Simulation summary

Q: What does ωB97M-V//ωB97X-D3(BJ) give for WOCl<sub>4</sub> + H<sub>2</sub>O<sub>2</sub> → WO(OOH)Cl<sub>3</sub> + HCl (gas-phase protonolysis) (remark: this method missed its lab check on transition metals' reaction enthalpies)?
A: The reaction enthalpy at 298 K is -17.9 kJ/mol, the Gibbs energy of reaction at 100 °C and 1 bar is -13.2 kJ/mol, the Gibbs energy of reaction at 200 °C and 1 bar is -12.2 kJ/mol, the Gibbs energy of reaction at 300 °C and 1 bar is -11.3 kJ/mol and the Gibbs energy of reaction at 400 °C and 1 bar is -10.6 kJ/mol.

Task: estimate the HSE06-D3(BJ)//r2SCAN+rVV10 result for the reaction Si4H10(g) → Si2H5* + Si2H5* (dissociative adsorption) at the two atoms of one dimer (bare Si and bare Si) on Cl/Si(001)-(2×1), Cl-covered everywhere but the reaction site (2.36 nm² cell) (remark: not checked against measurements).
Answer: adsorption energy before reaction (negative if bound) -1.17 eV and reaction energy (from the separated reactants to the product) -2.98 eV